| compound | symmetry | theory | result |
|---|---|---|---|
| thallium yttrium neptunium oxide (Tl<sub>2</sub>YNpO<sub>8</sub>) | Cmmm | DFT (r2SCAN) | energy separation between the two highest valence bands 0.25 eV |
| Hf2V3Fe | P63/mmc | DFT (r2SCAN) | average QTAIM atomic volume of Hf 15.8 Å3; average QTAIM atomic volume of V 14.8 Å3; average QTAIM atomic volume of Fe 18.5 Å3 |